First-principles data

bare Co(0001) slab, surface Co atom (bonded to 9 Co, and to 2 C of the adsorbate; 0.2 Å above the adsorbate-free surface's top heavy atom) beside reacted AlEt3 (split into C4H10Al (on Co) and C2H5 (on Co)), coverage 1.19 per nm² by RPBE ΔSCF on r2SCAN+rVV10 geometries (remark: its lab check passed, but had no case like this; its calibration, in a metal, may not carry over; other products may be lower; about the mean of a spin-split line) => Co 2p3/2 XPS peak position on a Fermi-referenced binding-energy scale calibrated with one measured line 778.17 eV